First-principles data

Rb2Na2Sn2Sb2BrCl (R3m), (10-17) surface by r2SCAN+rVV10 (remark: may be polar) => specific surface energy 0.44 J/m2
Cu2 Ge2 O7 Pb1 (No. 63) by r2SCAN+U => computed bandgap energy 2.26 eV